[r2SCAN+rVV10] Tl3CeAc2Te6 (thallium cerium actinium telluride) in C2/m: magnetic moment = 0.08 μB per atom
[r2SCAN meta-GGA] MnRh2Zn intermetallic in P4/mmm: magnetic moment = 0.00 μB per atom
[r2SCAN+U] Sr3FeGe2O9 in P-3m1: magnetic moment = 0.27 μB per atom
[r2SCAN+rVV10] AgAlCr4Te8 (silver aluminum chromium telluride) in F-43m: magnetic moment = 0.86 μB per atom
[r2SCAN meta-GGA] CuFeCrSe4 (copper iron chromium selenide) in P4_122: magnetic moment = 0.00 μB per atom
[r2SCAN+U] TlGaUCl6 in P-31c: magnetic moment = 0.22 μB per atom
[r2SCAN+U] NaLiUI6 in P-31c: magnetic moment = 0.00 μB per atom
[r2SCAN+U+rVV10] K2CrBr6 in Fm-3m: magnetic moment = 0.00 μB per atom
[r2SCAN+U] MgTi23O40 (magnesium titanium oxide) in Cm: magnetic moment = 0.00 μB per atom
[r2SCAN meta-GGA] ZrVFe intermetallic in Amm2: magnetic moment = 0.24 μB per atom
[r2SCAN meta-GGA] Zr2Ag3 intermetallic in P4/nmm: magnetic moment = 0.00 μB per atom
[r2SCAN+U+rVV10] RbCaFe2I8 (rubidium calcium iron iodide) in P1: magnetic moment = 0.00 μB per atom